Simulation summary

ErMoB3 in P21/m / DFT-r2SCAN / permittivity at 633 nm (ε1): 3.3 / permittivity at 633 nm (ε2): 18